HSE06 on r2SCAN geometries run on As1 Ga1 in F-43m, #216, silicon on the gallium sublattice at the As-core 90° Shockley partial dislocation, Burgers vector 1/6⟨112⟩, line along ⟨110⟩, glide plane (111), core structure: glide set, with the double-period reconstruction, one defect per 16.0 Å of line (remark: the same calculation in r2SCAN missed its lab check in Si; includes the potential of a charged line, which depends on the cell) finished: E_b to the dislocation (q = +1, E_b > 0 attractive) = 0.04 eV
HSE06 on r2SCAN geometries run on Si in Fd-3m, #227, substitutional Pb on the Si site at the 90° Shockley partial dislocation, Burgers vector 1/6⟨112⟩, line along ⟨110⟩, glide plane (111), core structure: glide set, with the double-period reconstruction, one defect per 15.4 Å of line (remark: the same calculation in r2SCAN missed its lab check) finished: segregation energy to the dislocation with E_F at VBM + 0.09 eV, sign chosen so that positive means attraction = 0.62 eV, segregation energy to the dislocation with E_F at VBM + 0.97 eV, sign chosen so that positive means attraction = 0.62 eV
dielectric-dependent r2SCAN hybrid on r2SCAN geometries run on C1 Si1 in P63mc, #186, C vacancy in the core of the C-core 90° partial of Shockley type on the basal plane, 4H polytype, Burgers vector 1/3⟨1-100⟩, line along ⟨11-20⟩, glide plane (0001), core structure: glide set, with the double-period reconstruction, one defect per 12.3 Å of line (remark: the same calculation in r2SCAN missed its lab check in Si) finished: defect–dislocation interaction energy at E_F = E_g/2 above the VBM, attraction counted as positive, charge 0 at the core and +2 in bulk = 3.57 eV